tistarite (Ti2O3) / PBEsol (remark: doubtful) / mean density of states in a window of roughly ±0.4 eV centred on E_F: 0.465 states/eV per atom
Au1 Pt3 (space group Cmmm, #65), Ag substitutional on Pt (next to 2 Au and 10 Pt), dopant: Ag, 16.7% / RPBE / mean density of states in a window of roughly ±0.4 eV centred on E_F: 0.821 states/eV per atom
C1 Ge3 Si3 Sn1 (space group Pmm2, #25), Bi substitutional on Sn, 1/4 substitution / PBEsol / mean density of states in a window of roughly ±0.4 eV centred on E_F: 0.228 states/eV per atom
C15 ZrV2 (space group Fd-3m), Hf substituting for Zr, 12.5% Hf / PBEsol / mean density of states in a window of roughly ±0.4 eV centred on E_F: 1.704 states/eV per atom
Rh2 Sn1 (space group Pnma, #62), Ga substitutional on Sn, 1/8 substitution / PBEsol / mean density of states in a window of roughly ±0.4 eV centred on E_F: 0.736 states/eV per atom
C1 Ge1 Hf1 W1 (space group R3m, #160), N substitutional on C, 1/7 substitution / r²SCAN / mean density of states in a window of roughly ±0.4 eV centred on E_F: 0.339 states/eV per atom
CoNiSi4 (space group R-3m), Pt substituting for Co, 1 in 4 / PBEsol / mean density of states in a window of roughly ±0.4 eV centred on E_F: 0.208 states/eV per atom
Co2 Si2 Zr1 (space group I4/mmm, #139), Nb substitutional on Zr, 1/5 substitution / PBEsol / mean density of states in a window of roughly ±0.4 eV centred on E_F: 0.571 states/eV per atom